Formula	Symmetry	System	Method	Result
VPt2Si3	Pmc21	-2.4% biaxial strain in the (001) plane	DFT (r2SCAN)	lattice parameter a 3.391 Å; unit-cell edge length b 8.875 Å; c 5.514 Å; mass density 10.51 g/cm^3; ⟨d_NN⟩ 2.414 Å; min. Si–1NN distance 2.385 Å
PdCoSi2	P21, No. 4	-	DFT-PBEsol	lattice parameter a 4.590 Å; unit-cell edge length b 4.612 Å; c 4.604 Å; mass density 7.551 g/cm^3; ⟨d_NN⟩ 2.379 Å; angle between the a and c axes of the conventional cell 91.80 °
Li2MnSiO4	Fmm2	-	DFT-PBEsol	lattice parameter a 6.238 Å; unit-cell edge length b 6.248 Å; c 8.500 Å; mass density 3.226 g/cm^3; ⟨d_NN⟩ 1.774 Å
ordered Mo0.25W0.75S2	Imm2, No. 44	(001) plane strained biaxially by -0.8%	PBE+D3(BJ)	lattice parameter a 3.127 Å; unit-cell edge length b 24.03 Å; c 5.472 Å; mass density 7.299 g/cm^3; ⟨d_NN⟩ 2.400 Å; min. Mo–1NN distance 2.396 Å
ordered Sn0.3Si0.2Ge0.5	R3m, No. 160	+0.8% strain applied along the [0001] axis	DFT-PBE	lattice parameter a 4.213 Å; c 52.35 Å; mass density 4.800 g/cm^3; ⟨d_NN⟩ 2.547 Å; min. Si–1NN distance 2.449 Å; longest Si–neighbour distance in the first coordination sphere 2.647 Å
TaCrTe4	P2/m, No. 10	+1% strain applied along the [010] axis	rev-vdW-DF2	lattice parameter a 6.423 Å; unit-cell edge length b 3.768 Å; c 6.602 Å; mass density 7.725 g/cm^3; ⟨d_NN⟩ 2.728 Å; min. Ta–1NN distance 2.770 Å
Ni2FeCrP2	P-62m, No. 189	(0001) plane strained biaxially by -1.5%	DFT-PBE	lattice parameter a 5.729 Å; c 7.009 Å; mass density 7.180 g/cm^3; ⟨d_NN⟩ 2.235 Å; min. Cr–1NN distance 2.353 Å; longest Cr–neighbour distance in the first coordination sphere 2.715 Å
Cd2SnSe2Te	P3m1, No. 156	P = 6 GPa	DFT-PBEsol	lattice parameter a 4.046 Å; c 9.786 Å; mass density 7.529 g/cm^3; ⟨d_NN⟩ 2.811 Å; min. Se–1NN distance 2.765 Å; longest Se–neighbour distance in the first coordination sphere 2.872 Å
TlMnW2O8	P2/c	-	PBE+U	lattice parameter a 10.37 Å; unit-cell edge length b 6.004 Å; c 5.198 Å; angle between the a and c axes of the conventional cell 92.00 °
TiZrGe2Si2	P2, No. 3	(001) plane strained biaxially by -1%	DFT (r2SCAN)	lattice parameter a 4.997 Å; unit-cell edge length b 8.570 Å; c 5.113 Å; mass density 5.916 g/cm^3; ⟨d_NN⟩ 2.640 Å; min. Zr–1NN distance 2.674 Å
ordered Mg0.5Zn0.5O	P3m1, No. 156	(0001) plane strained biaxially by +1%	DFT-PBEsol	lattice parameter a 3.296 Å; c 15.25 Å; mass density 4.225 g/cm^3; ⟨d_NN⟩ 1.981 Å; min. O–1NN distance 1.970 Å; longest O–neighbour distance in the first coordination sphere 2.002 Å
Ti2Cd2P3Cl3	C2/m, No. 12	P = 6 GPa	PBE+D3(BJ)	lattice parameter a 16.20 Å; unit-cell edge length b 3.464 Å; c 6.526 Å; mass density 4.762 g/cm^3; ⟨d_NN⟩ 2.450 Å; min. P–1NN distance 2.356 Å